Simulation summary

Compound & Symmetry & System & Theory & Result \\
\hline
CoPtPd2Si4 & Pm & +1% uniaxial strain along [010] & MACE-MPA-0 (machine-learned potential) & energy relative to the unstrained cell 0.363 meV/atom; uniaxial stress, positive in tension 0.830 GPa \\
Bi2Te2S & R-3m & -0.8% biaxial strain in the (0001) plane & PBE+D3(BJ) & energy relative to the unstrained cell 1.023 meV/atom; mean in-plane stress, positive in tension -0.621 GPa \\